Task: estimate the DFT (PBEsol) result for AgCu2AsSe3S in Cm.
Answer: energy of mixing from AgCu2AsS4 and AgCu2AsSe4 in the I-42m structure 1.616 meV/atom

Task: estimate the r2SCAN meta-GGA result for AgCu2AsSe2S2 in Fmm2.
Answer: energy of mixing from AgCu2AsS4 and AgCu2AsSe4 in the I-42m structure 6.196 meV/atom